Computed values

crystal; space group; case; method; remark; result
Hf₃Lu₄O₁₂; P1̄; Hf interstitial; r²SCAN with HSE06 band edges; -; "unpaired-electron count n_unp at a net charge of +4 0.00; unpaired-electron count n_unp at a net charge of +3 1; unpaired-electron count n_unp at a net charge of +2 0.00; unpaired-electron count n_unp at a net charge of +1 1; unpaired-electron count n_unp at a net charge of 0 2; unpaired-electron count n_unp at a net charge of -1 1"
CuBSeS; Cc; Mn on Cu's site; r²SCAN with HSE06 band edges; -; "unpaired-electron count n_unp at a net charge of +1 5; unpaired-electron count n_unp at a net charge of 0 4; unpaired-electron count n_unp at a net charge of -2 0.00; unpaired-electron count n_unp at a net charge of -3 1"
4H-ZnS; P63mc; S on Zn's site, site 2b at 1/3 2/3 0.25; r²SCAN with HSE06 band edges; -; "unpaired-electron count n_unp at a net charge of +2 0.00; unpaired-electron count n_unp at a net charge of +1 1; unpaired-electron count n_unp at a net charge of 0 0.00; unpaired-electron count n_unp at a net charge of -1 1; unpaired-electron count n_unp at a net charge of -2 0.00"
silver monofluorophosphate; C2/c; missing F atom; r²SCAN with HSE06 band edges; -; "unpaired-electron count n_unp at a net charge of +1 0.00; unpaired-electron count n_unp at a net charge of 0 1; unpaired-electron count n_unp at a net charge of -1 0.00"
Nb₂O₁₁SrV₂; Cm; missing O atom, Wyckoff position 4b at (0.47, 0.26, 0.74); r²SCAN with HSE06 band edges; "further charges may be stable; By its imaginary polar vibration the perfect crystal would distort at 0 K, and these numbers are for the undistorted form"; "unpaired-electron count n_unp at a net charge of +2 0.00; unpaired-electron count n_unp at a net charge of +1 1"
LiNbO3-type lithium tantalate; -; O interstitial; r²SCAN with HSE06 band edges; -; "unpaired-electron count n_unp at a net charge of +4 0.00; unpaired-electron count n_unp at a net charge of +3 1; unpaired-electron count n_unp at a net charge of +2 0.00; unpaired-electron count n_unp at a net charge of +1 1; unpaired-electron count n_unp at a net charge of 0 0.00; unpaired-electron count n_unp at a net charge of -2 0.00"
chalcopyrite silver gallium diselenide; -; missing Ga atom; r²SCAN with HSE06 band edges; further charges may be stable; "unpaired-electron count n_unp at a net charge of +2 1; unpaired-electron count n_unp at a net charge of -1 0.00; unpaired-electron count n_unp at a net charge of -2 1; unpaired-electron count n_unp at a net charge of -3 0.00"
tin(IV) sulfide; Fd3̄m; missing S atom; r²SCAN with HSE06 band edges; -; "unpaired-electron count n_unp at a net charge of +2 0.00; unpaired-electron count n_unp at a net charge of +1 1; unpaired-electron count n_unp at a net charge of 0 0.00"
K₃Ge(OH)S₃·H₂O; P1̄; Al dopant on a Ge site; r²SCAN with HSE06 band edges; further charges may be stable; "unpaired-electron count n_unp at a net charge of 0 1; unpaired-electron count n_unp at a net charge of -1 0.00"
beta-hafnium molybdate; -; Fe dopant on a Hf site; r²SCAN with HSE06 band edges; -; "unpaired-electron count n_unp at a net charge of +2 4; unpaired-electron count n_unp at a net charge of +1 3; unpaired-electron count n_unp at a net charge of 0 4; unpaired-electron count n_unp at a net charge of -1 5; unpaired-electron count n_unp at a net charge of -2 4"
Ge₃O₈Sr₂; C2/m; Li dopant on a Sr site; r²SCAN with HSE06 band edges; -; "unpaired-electron count n_unp at a net charge of +2 1; unpaired-electron count n_unp at a net charge of +1 0.00; unpaired-electron count n_unp at a net charge of 0 1; unpaired-electron count n_unp at a net charge of -1 0.00"
elpasolite Cl₆Cs₂ErNa; -; antisite Na on the Cs sublattice; r²SCAN+rVV10 with HSE06 band edges; -; "unpaired-electron count n_unp at a net charge of 0 0.00; unpaired-electron count n_unp at a net charge of -1 1"
orthorhombic perovskite LaO₃Tm; -; missing La atom; r²SCAN with HSE06 band edges; -; "unpaired-electron count n_unp at a net charge of +3 0.00; unpaired-electron count n_unp at a net charge of +1 0.00; unpaired-electron count n_unp at a net charge of -1 0.00; unpaired-electron count n_unp at a net charge of -2 1; unpaired-electron count n_unp at a net charge of -3 0.00"
chalcopyrite zinc silicon phosphide; -; missing P atom; r²SCAN with HSE06 band edges; -; "unpaired-electron count n_unp at a net charge of +1 0.00; unpaired-electron count n_unp at a net charge of 0 1; unpaired-electron count n_unp at a net charge of -1 0.00"
HgNa₂O₂; I4/mmm; missing Na atom; r²SCAN with HSE06 band edges; further charges may be stable; "unpaired-electron count n_unp at a net charge of 0 1; unpaired-electron count n_unp at a net charge of -1 0.00"
CdCu₂S₂Se₂Sn; Fmm2; N dopant on a Se site; r²SCAN with HSE06 band edges; -; "unpaired-electron count n_unp at a net charge of 0 1; unpaired-electron count n_unp at a net charge of -1 0.00"
BaBPO5; P3221; interstitial O; r²SCAN with HSE06 band edges; -; "unpaired-electron count n_unp at a net charge of +1 1; unpaired-electron count n_unp at a net charge of 0 0.00; unpaired-electron count n_unp at a net charge of -2 0.00"
PZT 20/80; Cmm2; missing Zr atom; r²SCAN with HSE06 band edges; further charges may be stable; "unpaired-electron count n_unp at a net charge of +3 1; unpaired-electron count n_unp at a net charge of 0 2; unpaired-electron count n_unp at a net charge of -4 0.00"
Ge₃Mg₂O₈; C2/m; missing Mg atom; r²SCAN with HSE06 band edges; -; "unpaired-electron count n_unp at a net charge of -1 1; unpaired-electron count n_unp at a net charge of -2 0.00"
GaN₃Sr₃; P6₃/m; Mn dopant on a Ga site; r²SCAN with HSE06 band edges; "further charges may be stable; Its formation energy is below zero at every Fermi level, so either the crystal takes up this defect in bulk, or a competing phase that would limit it isn't listed"; "unpaired-electron count n_unp at a net charge of +2 0.00; unpaired-electron count n_unp at a net charge of +1 1"
sodium zinc phosphate; P2₁/c; antisite Na on the Zn sublattice; r²SCAN with HSE06 band edges; further charges may be stable; "unpaired-electron count n_unp at a net charge of 0 1; unpaired-electron count n_unp at a net charge of -1 0.00"
LiMg4Os2H13; P63/mmc; Os on Mg's site, site 4e at 0 0 0.15; r²SCAN with HSE06 band edges; further charges may be stable; "unpaired-electron count n_unp at a net charge of +4 0.00; unpaired-electron count n_unp at a net charge of +3 1; unpaired-electron count n_unp at a net charge of +2 0.00; unpaired-electron count n_unp at a net charge of +1 1; unpaired-electron count n_unp at a net charge of 0 0.00; unpaired-electron count n_unp at a net charge of -2 0.00"
Ba₅O₂P₂; Ima2; missing O atom, Wyckoff position 4a (0, 0, 0.4); r²SCAN+rVV10 with HSE06 band edges; -; "unpaired-electron count n_unp at a net charge of +2 0.00; unpaired-electron count n_unp at a net charge of +1 1; unpaired-electron count n_unp at a net charge of 0 2; unpaired-electron count n_unp at a net charge of -1 1"
Ca3SeS2; P-3m1; N on S's site; r²SCAN with HSE06 band edges; -; "unpaired-electron count n_unp at a net charge of +2 1; unpaired-electron count n_unp at a net charge of +1 0.00; unpaired-electron count n_unp at a net charge of 0 1; unpaired-electron count n_unp at a net charge of -1 0.00"